DFT results

Cu [Fm-3m], free-standing 0.62 nm thick (111) film, 3 atomic layers by RPBE on rescaled r2SCAN geometries (remark: this method missed its lab check on elements' work functions) -> electron work function 4.53 eV
4H-SiC, nearest-neighbor F_i–O_i pair, 4H polytype, charge 0, spin 1/2, about Cs symmetry, nucleus: F with 2 Si at 1.80 to 2.06 Å, part of the defect, 2.09 Å from the atom with the most spin by hybrid DFT (HSE06) (remark: this charge is never the stable one; in a test radical the isotropic part was over 25% off the all-electron value) -> isotropic ¹⁹F hyperfine coupling constant 178 MHz, anisotropic ¹⁹F hyperfine constant b (A∥ = a + 2b) 65.9 MHz
rutile MgF2 [P4_2/mnm], point defect B_F by hybrid DFT (HSE06) (remark: this charge state isn't settled) -> distance between B and its nearest neighbor F in the +4 charge state 1.37 Å, boron displacement from the lattice site in the +4 charge state 1.76 Å, distance between B and its nearest neighbor F in the +2 charge state 1.48 Å, boron displacement from the lattice site in the +2 charge state 1.66 Å, distance between B and its nearest neighbor Mg in the -1 charge state 2.16 Å, boron displacement from the lattice site in the -1 charge state 0.55 Å
a 3-atom Fe cluster on monolayer WSe2, lowest form found, unreacted with the surface by rev-vdW-DF2 (remark: the same calculation in r2SCAN+rVV10 missed its lab check; a cluster changed between flat and heaped in this method; the flat form isn't level) -> E_b = [n E_adatom/slab − E_cluster/slab − (n − 1) E_slab]/n 0.87 eV, energy per metal atom referenced to the bulk phase of the metal 2.62 eV, E_b/n relative to isolated gas-phase atoms (positive = bound) 2.41 eV